rev-vdW-DF2 gives an adsorbed P atom on the Ir(100) surface (1.7 P atoms/nm², most stable site) (remark: the real surface reconstructs, unlike this one; not fully relaxed) a height of P above the clean surface's top atoms of 1.45 Å, a distance from P to the nearest Ir of 2.40 Å and a Bader charge of P of 0.12 e.